DFT results

formula  space group  case  theory  remark  square-wire resistivity at 295 K (5 nm wide) [μΩ cm]  square-wire resistivity at 295 K (10 nm wide) [μΩ cm]  square-wire resistivity at 295 K (20 nm wide) [μΩ cm]
Lu<sub>2</sub>Ni<sub>2</sub>In intermetallic  #65  upper face (110), I parallel to the (110) plane and ⊥ [001], single grain, diffuse surfaces (p = 0), lattice parameters with a less than b  r2SCAN + a Boltzmann size-effect model  not checked against measurements; its bulk resistivity comes from a calculation that missed its lab check  80.0  56.2  44.1